Simulation summary

Q: What does r²SCAN+rVV10 give for the reaction B-N + HCl → B-Cl + H-N of one molecule with one B-N bond in amorphous sp²-BN (adsorbate-free starting structure, one typical 1.44 Å bond, first shell of the target B: 3 N, of the leaving N: 3 B at 110° and 119° to the bond) (remark: the glass is a bond-switching model)?
A: The Bader charge of the attacked B is 2.26 e and the Bader charge of the leaving N is -2.26 e.